First-principles data

## Cr2Ir3Pt3 (space group Fmmm), on the lattice of Cr2Co3Ir3
HSE06 hybrid DFT results
remark: doubtful: it relaxed to a cell whose proportions differ from the given one's by over 8%
D(E) averaged from about 0.2 eV below to about 0.2 eV above EF: 0.564 states/eV per atom
electron spin polarization in an energy window around EF: 45.75 %
largest single-site spin moment (m_max): 2.973 μ_B

## LiHf2N3 (space group P-3m1)
BEEF-vdW results
bulk modulus K: 143 GPa

## LiMnBi (space group P4/nmm)
DFT-LDA results
remark: not the ground state
D(E) averaged from about 0.2 eV below to about 0.2 eV above EF: 0.800 states/eV per atom
electron spin polarization in an energy window around EF: -40.92 %
largest single-site spin moment (m_max): 3.618 μ_B
MAE per atom (> 0 for easy axis): 0.354 meV/atom
Ku: 2.479 MJ/m³
orbital magnetic moment μL of the most magnetic species: 0.093 μ_B

## RbSeO2F (space group P21/m), +1.6% biaxial strain in the (001) plane
r2SCAN meta-GGA results
energy relative to the unstrained structure: 1.038 meV/atom
mean in-plane stress σ∥ (positive = tensile): 0.740 GPa

## SnV2S5Te (space group P3m1), +1.5% biaxial strain in the (0001) plane, other dimensions held
HSE06+D3(BJ) results
theoretical bandgap energy: 0.00 eV

## NbNi4Al (space group F-43m)
r2SCAN meta-GGA results
νH: 0.317
speed of sound (longitudinal, polycrystalline): 6.444 km/s
speed of sound (shear waves, polycrystal): 3.338 km/s
Debye temperature from elastic constants: 483.5 K

## Sr2MoRhO6 (space group R-3)
GGA-PBEsol results
E_form: -2.23 eV per atom

## ordered ZrSe1.2Te0.8 (space group P-3m1), +1% biaxial strain in the (0001) plane, other dimensions held
HSE06 hybrid DFT results
D(E) averaged from about 0.4 eV below to about 0.4 eV above EF: 0.169 states/eV per atom